DFT results

| Compound | Space group | Case | Functional | Density of states N(E) averaged over approximately EF ± 0.4 eV [states/eV per atom] |
|---|---|---|---|---|
| Ba6GaBiO2 | No. 123 | - | DFT-r2SCAN | 0.381 |
| Pt2Te3 | No. 12 | neutral Te-on-Pt antisite defect (next to 3 Pt and 3 Te), 30-atom cell | DFT-PBEsol | 0.394 |
| Ga3AlN3As | No. 156 | N-site C (site 1 of 6), 16.7% C | DFT-PBEsol | 0.128 |
| Ga2NP | No. 156 | P-site C, 1 in 9 | DFT (LDA) | 0.101 |